r2SCAN run on AlO8ScTa2 (#10), neutral oxygen monovacancy (V_O) (next to 1 Al and 2 Ta), 24 atoms/cell finished: mean outward relaxation of the nearest neighbours around the defect = 0.024 Å, largest displacement of a host atom = 0.253 Å
r2SCAN run on TiPt6Sn (P4/mmm), neutral Ti-on-Sn antisite, 32-atom cell finished: mean outward relaxation of the nearest neighbours around the defect = -0.062 Å, largest displacement of a host atom = 0.064 Å
r2SCAN run on ScPd14Ag (P4/mmm), neutral Pd vacancy (site 2 of 5), 32-atom cell finished: mean outward relaxation of the nearest neighbours around the defect = -0.033 Å, largest displacement of a host atom = 0.051 Å
r2SCAN run on Ta2IrAl3 (P63/mmc), neutral Ir-on-Al antisite, 36-atom cell finished: mean outward relaxation of the nearest neighbours around the defect = -0.008 Å, largest displacement of a host atom = 0.079 Å
PBEsol run on iron monoaluminide (FeAl) (#74), neutral iron-on-aluminum antisite defect (Fe_Al), 36 atoms/cell finished: mean outward relaxation of the nearest neighbours around the defect = -0.027 Å, largest displacement of a host atom = 0.091 Å
r2SCAN run on CGe2Si5 (#156), neutral carbon-on-silicon antisite defect (C_Si) (site 4 of 5), 32 atoms/cell finished: mean outward relaxation of the nearest neighbours around the defect = -0.281 Å, largest displacement of a host atom = 0.328 Å
r2SCAN run on Ti2PdN (R-3m), neutral N vacancy, 28-atom cell finished: mean outward relaxation of the nearest neighbours around the defect = 0.062 Å, largest displacement of a host atom = 0.063 Å
r2SCAN run on AuIn2Na3 (#227), neutral indium monovacancy (V_In), 24 atoms/cell finished: mean outward relaxation of the nearest neighbours around the defect = -0.056 Å, largest displacement of a host atom = 0.219 Å
PBEsol run on CoCr4InSe8 (#216), neutral cobalt-on-chromium antisite defect (Co_Cr), 28 atoms/cell finished: mean outward relaxation of the nearest neighbours around the defect = -0.083 Å, largest displacement of a host atom = 0.100 Å
r2SCAN run on Hf3WAl8 (Cm), neutral Hf vacancy (next to 12 Al and 4 Hf), 36-atom cell finished: mean outward relaxation of the nearest neighbours around the defect = 0.015 Å, largest displacement of a host atom = 0.069 Å
r2SCAN run on As2Nb3P2Ta (#5), neutral arsenic monovacancy (V_As) (site 2 of 2), 32 atoms/cell finished: mean outward relaxation of the nearest neighbours around the defect = 0.002 Å, largest displacement of a host atom = 0.050 Å
r2SCAN run on TiNbNi (Ima2), neutral Nb vacancy, 24-atom cell finished: mean outward relaxation of the nearest neighbours around the defect = -0.089 Å, largest displacement of a host atom = 1.243 Å
r2SCAN run on GaInP2 (#166), neutral indium-on-phosphorus antisite defect (In_P) (next to 1 P), 32 atoms/cell finished: mean outward relaxation of the nearest neighbours around the defect = 0.222 Å, largest displacement of a host atom = 0.238 Å
PBEsol run on InGa7P8 (Amm2), neutral Ga vacancy (site 2 of 4), 32-atom cell finished: mean outward relaxation of the nearest neighbours around the defect = -0.092 Å, largest displacement of a host atom = 0.236 Å
r2SCAN run on HfSi6TiV8 (#5), neutral vanadium monovacancy (v_V), 32 atoms/cell finished: mean outward relaxation of the nearest neighbours around the defect = 0.022 Å, largest displacement of a host atom = 0.175 Å
r2SCAN run on MoN6TaW4 (#156), neutral tantalum monovacancy (V_Ta), 48 atoms/cell finished: mean outward relaxation of the nearest neighbours around the defect = -0.216 Å, largest displacement of a host atom = 1.721 Å
r2SCAN run on MoNi2Si2 (P4/mbm), neutral Si vacancy, 30-atom cell finished: mean outward relaxation of the nearest neighbours around the defect = -0.008 Å, largest displacement of a host atom = 0.195 Å
r2SCAN run on In5RhYb (#123), neutral rhodium monovacancy (V_Rh), 28 atoms/cell finished: mean outward relaxation of the nearest neighbours around the defect = -0.053 Å, largest displacement of a host atom = 0.053 Å
r2SCAN run on Pd4Yb3 (#148), neutral palladium monovacancy (V_Pd) (site 1 of 3), 28 atoms/cell finished: mean outward relaxation of the nearest neighbours around the defect = -0.031 Å, largest displacement of a host atom = 0.059 Å
r2SCAN run on Al2N2TaTi3 (#156), neutral tantalum-on-titanium antisite defect (Ta_Ti) (site 2 of 3), 32 atoms/cell finished: mean outward relaxation of the nearest neighbours around the defect = 0.024 Å, largest displacement of a host atom = 0.029 Å
r²SCAN+D3(BJ) run on Mo2S8TiW (#156), neutral sulfur monovacancy (V_S) (site 2 of 8), 36 atoms/cell finished: mean outward relaxation of the nearest neighbours around the defect = 0.003 Å, largest displacement of a host atom = 0.100 Å
r2SCAN run on SbTaTi2 (#131), neutral titanium-on-antimony antisite defect (Ti_Sb), 32 atoms/cell finished: mean outward relaxation of the nearest neighbours around the defect = -0.063 Å, largest displacement of a host atom = 0.078 Å
r2SCAN run on AlGa2Rh4Y (#166), neutral rhodium monovacancy (V_Rh) (14-fold site), 32 atoms/cell finished: mean outward relaxation of the nearest neighbours around the defect = -0.023 Å, largest displacement of a host atom = 0.252 Å
r2SCAN run on La5SbSi2 (#69), neutral lanthanum monovacancy (V_La) (site 1 of 3), 32 atoms/cell (remark: doubtful: the cells may differ in a second way, such as a distortion that only some of them made, so their differences needn't come from the stated change) finished: mean outward relaxation of the nearest neighbours around the defect = 0.004 Å, largest displacement of a host atom = 0.407 Å